Simulation summary

crystal; theory; E − E_initial [eV]
Si: silicon with 1 C, 2 O and 1 H added, and 1 Si removed, structure e5a2b8; PBEsol; 0.35
HfO2: polar orthorhombic HfO2 with 1 C and 1 La added, and 1 Hf and 2 O removed, in charge state +1, structure 189c47; PBEsol; -0.23